Computed values

r2SCAN+rVV10 run on BaPd2Zn3 (Cmcm, no. 63), neutral V_{Ba}, in the barium-rich limit finished: defect formation enthalpy ΔHf = 2.3 eV
r2SCAN+rVV10 run on Tl2Zr3Te6 (C2/m), neutral Zr vacancy, Zr-rich finished: defect formation enthalpy ΔHf = 1.9 eV
r2SCAN+rVV10 run on SrIn2P2 (P63/mmc), neutral In vacancy, In-rich finished: defect formation enthalpy ΔHf = 3.0 eV
HSE06+D3 run on InGeSe3 (P-31m, no. 162), neutral V_{Se}, in the selenium-rich limit finished: defect formation enthalpy ΔHf = 1.7 eV